Relaxed structures from a DFT study of CCCHCHCO adsorbed on Rh(100)

They can include metastable forms and reference structures, such as a clean host or a free molecule. Learned potentials proposed many of the starting structures, and made any amorphous part.

A slab (C5H2ORh80), relaxed in rev-vdW-DF2 with the first 48 atoms held:
88
Lattice="10.7803 0 0 0 10.7803 0 0 0 25" pbc="T T F"
Rh 0 0 6
Rh 2.695 0 6
Rh 5.39 0 6
Rh 8.085 0 6
Rh 0 2.695 6
Rh 2.695 2.695 6
Rh 5.39 2.695 6
Rh 8.085 2.695 6
Rh 0 5.39 6
Rh 2.695 5.39 6
Rh 5.39 5.39 6
Rh 8.085 5.39 6
Rh 0 8.085 6
Rh 2.695 8.085 6
Rh 5.39 8.085 6
Rh 8.085 8.085 6
Rh 1.347 1.347 7.906
Rh 4.043 1.347 7.906
Rh 6.738 1.347 7.906
Rh 9.433 1.347 7.906
Rh 1.347 4.043 7.906
Rh 4.043 4.043 7.906
Rh 6.738 4.043 7.906
Rh 9.433 4.043 7.906
Rh 1.347 6.738 7.906
Rh 4.043 6.738 7.906
Rh 6.738 6.738 7.906
Rh 9.433 6.738 7.906
Rh 1.347 9.433 7.906
Rh 4.043 9.433 7.906
Rh 6.738 9.433 7.906
Rh 9.433 9.433 7.906
Rh 0 0 9.811
Rh 2.695 0 9.811
Rh 5.39 0 9.811
Rh 8.085 0 9.811
Rh 0 2.695 9.811
Rh 2.695 2.695 9.811
Rh 5.39 2.695 9.811
Rh 8.085 2.695 9.811
Rh 0 5.39 9.811
Rh 2.695 5.39 9.811
Rh 5.39 5.39 9.811
Rh 8.085 5.39 9.811
Rh 0 8.085 9.811
Rh 2.695 8.085 9.811
Rh 5.39 8.085 9.811
Rh 8.085 8.085 9.811
Rh 1.343 1.34 11.717
Rh 4.048 1.33 11.736
Rh 6.742 1.347 11.73
Rh 9.436 1.344 11.722
Rh 1.338 4.05 11.704
Rh 4.037 4.024 11.716
Rh 6.746 4.044 11.711
Rh 9.441 4.043 11.72
Rh 4.043 6.723 11.707
Rh 6.741 6.738 11.736
Rh 9.434 6.744 11.73
Rh 1.341 6.759 11.72
Rh 9.434 9.431 11.732
Rh 4.043 9.421 11.757
Rh 6.708 9.445 11.77
Rh 1.377 9.451 11.767
Rh 0.011 2.695 13.545
Rh 8.123 2.693 13.544
Rh 0.005 5.387 13.54
Rh 8.123 5.383 13.543
Rh 8.095 0.001 13.556
Rh 10.772 0.004 13.556
Rh 2.658 2.684 13.583
Rh 5.501 2.698 13.629
Rh 2.618 5.332 13.61
Rh 5.508 5.337 13.649
Rh 8.085 8.088 13.559
Rh 10.777 8.089 13.558
Rh 2.671 10.773 13.641
Rh 5.41 10.768 13.631
Rh 2.693 8.038 13.657
Rh 5.376 8.036 13.665
C 4.014 6.786 14.602
C 3.953 2.167 14.979
C 3.964 5.472 15.087
O 3.984 0.85 15.206
C 4.827 3.079 15.691
C 4.848 4.537 15.705
H 5.501 2.61 16.419
H 5.559 4.956 16.426

A slab (C5H2ORh80), relaxed in rev-vdW-DF2 with the first 48 atoms held:
88
Lattice="10.7803 0 0 0 10.7803 0 0 0 25" pbc="T T F"
Rh 0 0 6
Rh 2.695 0 6
Rh 5.39 0 6
Rh 8.085 0 6
Rh 0 2.695 6
Rh 2.695 2.695 6
Rh 5.39 2.695 6
Rh 8.085 2.695 6
Rh 0 5.39 6
Rh 2.695 5.39 6
Rh 5.39 5.39 6
Rh 8.085 5.39 6
Rh 0 8.085 6
Rh 2.695 8.085 6
Rh 5.39 8.085 6
Rh 8.085 8.085 6
Rh 1.347 1.347 7.906
Rh 4.043 1.347 7.906
Rh 6.738 1.347 7.906
Rh 9.433 1.347 7.906
Rh 1.347 4.043 7.906
Rh 4.043 4.043 7.906
Rh 6.738 4.043 7.906
Rh 9.433 4.043 7.906
Rh 1.347 6.738 7.906
Rh 4.043 6.738 7.906
Rh 6.738 6.738 7.906
Rh 9.433 6.738 7.906
Rh 1.347 9.433 7.906
Rh 4.043 9.433 7.906
Rh 6.738 9.433 7.906
Rh 9.433 9.433 7.906
Rh 0 0 9.811
Rh 2.695 0 9.811
Rh 5.39 0 9.811
Rh 8.085 0 9.811
Rh 0 2.695 9.811
Rh 2.695 2.695 9.811
Rh 5.39 2.695 9.811
Rh 8.085 2.695 9.811
Rh 0 5.39 9.811
Rh 2.695 5.39 9.811
Rh 5.39 5.39 9.811
Rh 8.085 5.39 9.811
Rh 0 8.085 9.811
Rh 2.695 8.085 9.811
Rh 5.39 8.085 9.811
Rh 8.085 8.085 9.811
Rh 1.361 1.332 11.742
Rh 9.427 1.343 11.728
Rh 4.043 1.369 11.737
Rh 1.344 4.042 11.725
Rh 6.749 4.035 11.725
Rh 9.435 4.035 11.714
Rh 4.046 4.064 11.738
Rh 1.338 6.735 11.726
Rh 4.024 6.744 11.727
Rh 6.74 6.733 11.697
Rh 9.437 6.734 11.733
Rh 1.34 9.427 11.727
Rh 4.036 9.448 11.725
Rh 6.748 9.435 11.724
Rh 9.432 9.427 11.727
Rh 6.718 1.331 11.762
Rh 10.777 2.695 13.549
Rh 0.001 5.38 13.55
Rh 2.672 5.397 13.549
Rh 10.762 10.777 13.549
Rh 2.639 0.031 13.614
Rh 5.412 0.031 13.615
Rh 2.686 2.721 13.551
Rh 5.387 2.732 13.552
Rh 8.093 2.687 13.553
Rh 5.36 5.397 13.646
Rh 8.109 5.359 13.641
Rh 0.007 8.084 13.551
Rh 2.691 8.119 13.644
Rh 8.082 8.064 13.638
Rh 8.098 10.773 13.556
Rh 5.37 8.149 13.662
C 6.963 6.665 14.613
C 4.031 8.854 15.052
O 3.981 10.202 15.144
C 5.716 6.783 15.183
C 4.067 8.083 16.299
C 4.925 7.023 16.355
H 5.035 6.391 17.24
H 3.464 8.406 17.153

A slab (C5H2ORh80), relaxed in rev-vdW-DF2 with the first 48 atoms held:
88
Lattice="10.7803 0 0 0 10.7803 0 0 0 25" pbc="T T F"
Rh 0 0 6
Rh 2.695 0 6
Rh 5.39 0 6
Rh 8.085 0 6
Rh 0 2.695 6
Rh 2.695 2.695 6
Rh 5.39 2.695 6
Rh 8.085 2.695 6
Rh 0 5.39 6
Rh 2.695 5.39 6
Rh 5.39 5.39 6
Rh 8.085 5.39 6
Rh 0 8.085 6
Rh 2.695 8.085 6
Rh 5.39 8.085 6
Rh 8.085 8.085 6
Rh 1.347 1.347 7.906
Rh 4.043 1.347 7.906
Rh 6.738 1.347 7.906
Rh 9.433 1.347 7.906
Rh 1.347 4.043 7.906
Rh 4.043 4.043 7.906
Rh 6.738 4.043 7.906
Rh 9.433 4.043 7.906
Rh 1.347 6.738 7.906
Rh 4.043 6.738 7.906
Rh 6.738 6.738 7.906
Rh 9.433 6.738 7.906
Rh 1.347 9.433 7.906
Rh 4.043 9.433 7.906
Rh 6.738 9.433 7.906
Rh 9.433 9.433 7.906
Rh 0 0 9.811
Rh 2.695 0 9.811
Rh 5.39 0 9.811
Rh 8.085 0 9.811
Rh 0 2.695 9.811
Rh 2.695 2.695 9.811
Rh 5.39 2.695 9.811
Rh 8.085 2.695 9.811
Rh 0 5.39 9.811
Rh 2.695 5.39 9.811
Rh 5.39 5.39 9.811
Rh 8.085 5.39 9.811
Rh 0 8.085 9.811
Rh 2.695 8.085 9.811
Rh 5.39 8.085 9.811
Rh 8.085 8.085 9.811
Rh 1.351 1.344 11.722
Rh 4.045 1.347 11.733
Rh 6.731 1.346 11.73
Rh 9.433 1.34 11.72
Rh 1.348 4.039 11.73
Rh 6.737 4.04 11.737
Rh 9.432 4.035 11.711
Rh 1.365 6.732 11.736
Rh 6.753 6.737 11.707
Rh 9.452 6.744 11.716
Rh 1.355 9.437 11.717
Rh 6.716 9.439 11.72
Rh 9.425 9.443 11.703
Rh 4.03 4.072 11.77
Rh 4.055 6.737 11.757
Rh 4.024 9.404 11.767
Rh 0.002 2.658 13.544
Rh 8.092 2.657 13.543
Rh 0 10.77 13.545
Rh 8.088 10.775 13.54
Rh 2.691 0.008 13.556
Rh 5.386 0.003 13.558
Rh 2.694 2.686 13.556
Rh 5.388 2.695 13.559
Rh 8.139 5.273 13.65
Rh 10.778 5.28 13.63
Rh 2.707 5.371 13.631
Rh 0.011 8.122 13.583
Rh 2.702 8.109 13.641
Rh 8.143 8.164 13.61
Rh 5.44 5.405 13.666
Rh 5.438 8.087 13.657
C 6.689 6.767 14.602
C 0.53 6.827 14.979
C 8.004 6.817 15.086
O 1.847 6.795 15.206
C 8.94 5.935 15.706
C 10.397 5.955 15.693
H 8.52 5.225 16.428
H 0.085 5.282 16.422

A slab (C5H2ORh80), relaxed in rev-vdW-DF2 with the first 48 atoms held:
88
Lattice="10.7803 0 0 0 10.7803 0 0 0 25" pbc="T T F"
Rh 0 0 6
Rh 2.695 0 6
Rh 5.39 0 6
Rh 8.085 0 6
Rh 0 2.695 6
Rh 2.695 2.695 6
Rh 5.39 2.695 6
Rh 8.085 2.695 6
Rh 0 5.39 6
Rh 2.695 5.39 6
Rh 5.39 5.39 6
Rh 8.085 5.39 6
Rh 0 8.085 6
Rh 2.695 8.085 6
Rh 5.39 8.085 6
Rh 8.085 8.085 6
Rh 1.347 1.347 7.906
Rh 4.043 1.347 7.906
Rh 6.738 1.347 7.906
Rh 9.433 1.347 7.906
Rh 1.347 4.043 7.906
Rh 4.043 4.043 7.906
Rh 6.738 4.043 7.906
Rh 9.433 4.043 7.906
Rh 1.347 6.738 7.906
Rh 4.043 6.738 7.906
Rh 6.738 6.738 7.906
Rh 9.433 6.738 7.906
Rh 1.347 9.433 7.906
Rh 4.043 9.433 7.906
Rh 6.738 9.433 7.906
Rh 9.433 9.433 7.906
Rh 0 0 9.811
Rh 2.695 0 9.811
Rh 5.39 0 9.811
Rh 8.085 0 9.811
Rh 0 2.695 9.811
Rh 2.695 2.695 9.811
Rh 5.39 2.695 9.811
Rh 8.085 2.695 9.811
Rh 0 5.39 9.811
Rh 2.695 5.39 9.811
Rh 5.39 5.39 9.811
Rh 8.085 5.39 9.811
Rh 0 8.085 9.811
Rh 2.695 8.085 9.811
Rh 5.39 8.085 9.811
Rh 8.085 8.085 9.811
Rh 4.042 1.349 11.726
Rh 6.734 1.341 11.714
Rh 9.434 1.331 11.724
Rh 1.354 1.362 11.715
Rh 4.03 4.047 11.73
Rh 9.428 4.029 11.709
Rh 6.719 4.073 11.711
Rh 4.042 6.736 11.729
Rh 9.433 6.726 11.746
Rh 1.369 9.415 11.703
Rh 4.058 9.434 11.724
Rh 6.753 9.444 11.746
Rh 9.434 9.412 11.728
Rh 1.335 4.034 11.75
Rh 1.326 6.741 11.754
Rh 6.758 6.769 11.754
Rh 5.368 2.698 13.539
Rh 2.712 8.083 13.55
Rh 2.709 10.774 13.542
Rh 5.391 0.006 13.554
Rh 2.697 2.684 13.551
Rh 7.97 2.699 13.576
Rh 2.696 5.392 13.558
Rh 5.385 5.4 13.554
Rh 8.086 5.384 13.649
Rh 0.042 8.036 13.619
Rh 5.381 8.089 13.556
Rh 8.053 8.091 13.631
Rh 0.08 10.691 13.558
Rh 8.068 0.064 13.685
Rh 0.034 2.576 13.713
Rh 0.007 5.338 13.663
C 9.425 4.22 14.634
C 9.606 10.105 14.964
C 9.254 2.939 15.118
O 9.456 8.815 15.214
C 9.037 0.482 15.593
C 9.858 1.758 15.611
H 8.3 0.368 16.403
H 10.643 1.822 16.378
